Ti3NbB4 (Cm) by DFT-r2SCAN -> mass density 5.379 g/cm3, average nearest-neighbour interatomic distance 2.095 Å, unit-cell parameter a 6.567 Å, b-axis lattice constant 6.140 Å, c-axis lattice parameter 4.587 Å, conventional unit cell angle β 111.0 °
Hg2BeSSe2 (P3m1) by DFT-r2SCAN -> mass density 6.932 g/cm3, average nearest-neighbour interatomic distance 2.389 Å, unit-cell parameter a 4.006 Å, c-axis lattice parameter 20.69 Å, avg. NN distance at the Be site (4 neighbors) 2.328 Å